| compound | space group | system | functional | remark | result |
|---|---|---|---|---|---|
| Ti2Rh4SiGe | Cmmm | - | r2SCAN | - | average distance from Ge to its 12 nearest neighbors 2.707 Å |
| KNaPH | P3m1, No. 156 | - | HSE06 | without LO-TO splitting | maximum zone-center phonon frequency (no LO-TO splitting) 2226 cm^-1 |
| ScZnCoGa | F-43m | - | HSE06 | - | mean atomic volume 14.4 Å3/atom |
| K2CaH3F | Immm, No. 71 | biaxially strained by -1% in the (001) plane | HSE06 | - | lowest optical phonon frequency at Γ (imaginary shown as negative) 64.11 cm^-1 |
| Ca2VAsO7 | Cm | -0.5% uniaxial strain along [100] | DD-r²SCANH | - | calculated direct band gap 7.084 eV |
| pyrite-type GeN2 | Pa-3, No. 205 | +1.5% (001) biaxial strain, out-of-plane dimension fixed | SevenNet-l3i5+D3(BJ) (machine-learned potential) | - | elastic strain energy 6.736 meV atom⁻¹; ⟨σ∥⟩ (tension positive) 7.738 GPa |
| MoGeC2 | P3m1, No. 156 | - | MS1 | - | near-Fermi-level density of states (DOS, window half-width ≈ 0.2 eV) 0.422 states/eV per atom |
| BaCdB2O5 | C2, No. 5 | - | r²SCAN+D3(BJ) | - | static εr 9.7 |